{"compound": "tetragonal HfNbZn6", "space_group": "P4/mmm", "method": "DFT-r2SCAN", "a-axis length [Å]": 3.948, "length of lattice vector c [Å]": 7.904, "mass density [g cm⁻³]": 8.945, "average nearest-neighbor distance ⟨dNN⟩ [Å]": 2.766}
{"compound": "rhombohedral Cd4MgS2Te3", "space_group": "R3m", "method": "DFT-HSE06", "a-axis length [Å]": 4.430, "length of lattice vector c [Å]": 54.30, "mass density [g cm⁻³]": 4.971, "average nearest-neighbor distance ⟨dNN⟩ [Å]": 2.638}
{"compound": "orthorhombic Mo3Ti", "space_group": "Immm", "method": "DFT-r2SCAN", "a-axis length [Å]": 3.159, "cell length b [Å]": 4.414, "length of lattice vector c [Å]": 8.957, "mass density [g cm⁻³]": 8.927, "average nearest-neighbor distance ⟨dNN⟩ [Å]": 2.697, "minimum distance from Mo to any other atom [Å]": 2.691}
{"compound": "orthorhombic MnRuTaTi", "space_group": "Cmm2", "method": "DFT-r2SCAN", "a-axis length [Å]": 4.328, "cell length b [Å]": 4.327, "length of lattice vector c [Å]": 6.122, "mass density [g cm⁻³]": 11.15, "average nearest-neighbor distance ⟨dNN⟩ [Å]": 2.629, "mean bond length at the Ta site for 14-fold coordination [Å]": 2.831}